First-principles data

Calculations on AgSeO3 (space group No. 11) with r²SCAN+rVV10 yield a nearest neighbours (Se–O) of 1.69 Å and a nearest neighbours (Ag–O) of 2.30 Å. Calculations on Eu2RuH6 (space group Fm-3m) with DFT-r2SCAN yield a nearest neighbours (Ru–H) of 1.72 Å and a nearest neighbours (Eu–H) of 2.64 Å. With DFT-r2SCAN, we obtain for La3IrZn (space group No. 69) a nearest neighbours (Zn–Zn) of 2.45 Å and a nearest neighbours (La–Ir) of 3.06 Å. Calculations on LaMnCuGe2 (space group No. 119) with DFT-r2SCAN yield a nearest neighbours (Cu–Ge) of 2.51 Å, a nearest neighbours (Mn–Ge) of 2.51 Å and a nearest neighbours (La–Ge) of 3.26 Å. With r²SCAN+rVV10, we obtain for RhTc2O8 (space group No. 12) a nearest neighbours (Tc–O) of 1.72 Å and a nearest neighbours (Rh–O) of 1.98 Å. With r²SCAN+rVV10, we obtain for MnCrSe4 (space group P2/m) a nearest neighbours (Mn–Se) of 2.47 Å and a nearest neighbours (Cr–Se) of 2.49 Å. Calculations on V3Ni4As4 (space group No. 6) with DFT-r2SCAN yield a nearest neighbours (Ni–As) of 2.28 Å and a nearest neighbours (V–As) of 2.44 Å. With r²SCAN+rVV10, we obtain for Na2CaPuCl8 (space group No. 10) a nearest neighbours (Pu–Cl) of 2.59 Å, a nearest neighbours (Ca–Cl) of 2.61 Å and a nearest neighbours (Na–Cl) of 2.66 Å. Calculations on Sc6C2AsS3 (space group No. 12) with DFT-r2SCAN yield a nearest neighbours (Sc–C) of 2.31 Å, a nearest neighbours (Sc–S) of 2.54 Å and a nearest neighbours (Sc–As) of 2.59 Å. Calculations on Zn3InSb3 (space group No. 148) with r²SCAN+rVV10 yield a nearest neighbours (Zn–Sb) of 2.69 Å and a nearest neighbours (In–Sb) of 3.07 Å. Calculations on Th4CSe3 (space group Cmmm) with DFT-r2SCAN yield a nearest neighbours (Th–C) of 2.65 Å and a nearest neighbours (Th–Se) of 2.93 Å. With DFT-r2SCAN, we obtain for GaRh2O6 (space group No. 136) a nearest neighbours (Rh–O) of 1.93 Å and a nearest neighbours (Ga–O) of 1.95 Å. With r²SCAN+rVV10, we obtain for C6H8B2O4 (space group No. 2) a nearest neighbours (H–O) of 0.98 Å, a nearest neighbours (C–H) of 1.08 Å, a nearest neighbours (B–O) of 1.37 Å and a nearest neighbours (C–C) of 1.39 Å. Calculations on MgZn2MnO4 (space group No. 121) with r²SCAN+U yield a nearest neighbours (Mg–O) of 1.96 Å, a nearest neighbours (Zn–O) of 1.98 Å and a nearest neighbours (Mn–O) of 2.05 Å. Calculations on CuNiF5 (space group No. 2) with r²SCAN+U yield a nearest neighbours (Ni–F) of 1.83 Å and a nearest neighbours (Cu–F) of 1.86 Å. Calculations on Y3GeSe2 (space group P-3m1) with DFT-r2SCAN yield a nearest neighbours (Y–Ge) of 2.84 Å and a nearest neighbours (Y–Se) of 2.90 Å.